Simulation summary

According to HSE06, Li2Cr(AsO4)(CO3) (P21/m) has a calculated E_gap of 4.91 eV.
At the HSE06 level, CuMnCr2O6 (R3) shows a calculated E_gap of 1.92 eV.
According to HSE06, cubic perovskite rubidium magnesium fluoride (Pm-3m) has a calculated E_gap of 9.61 eV.
At the r2SCAN level, antiperovskite Mn3AgN (Pm-3m) shows a calculated E_gap of 0.00 eV.
According to HSE06, CuCo(PO4)2 (P21/m) has a calculated E_gap of 1.37 eV.
According to r2SCAN, LaNiCuAs2 (I-4m2) has a calculated E_gap of 0.00 eV.
According to HSE06, Mn2P4O13 (C2221) has a calculated E_gap of 3.30 eV.
At the HSE06 level, C14H26Cl8Cu2N4O2 (P-1) shows a calculated E_gap of 3.31 eV.